CsInBr2 (C2/c)
functional: PET-OMat-S (machine-learned potential)
remark: doubtful: it relaxed to a cell whose proportions differ from the given one's by over 8%
lowest ω$_{opt}$(Γ) (< 0 if imaginary): 24.40 cm-1

quaternary Heusler MnCoNiSn (F-43m), +1% biaxial strain in the (001) plane, other dimensions held
functional: MACE-MPA-0 (machine-learned potential)
lowest ω$_{opt}$(Γ) (< 0 if imaginary): 161.2 cm-1